Computed values

Calculations on tetragonal YAg2Zn2 (I4/mmm) (-2.4% equibiaxial strain in (110)) with DFT (r2SCAN) yield a density of states within about 0.2 eV of the Fermi level of 0.499 states/eV per atom, an energy relative to the unstrained cell of 11.32 meV/atom and a mean in-plane stress, positive in tension of -4.071 GPa. With MS-B86bl, we obtain for orthorhombic Sr2Zn2Al (Immm) a formation energy of -0.19 eV per atom.